Calculated properties

HSE06 predicts that the H_i–Ga_Si center in quartz (silica) (P3_221) (charge +1, spin 1/2, about C1 symmetry, nucleus: O with 2 Si at 1.58 to 1.64 Å, 2.56 Å from the atom with the most spin) (remark: HSE06, which gave the structure, may spread the hole too far) has a Np↑ − Np↓ in the atom's PAW sphere of 0.054 electrons.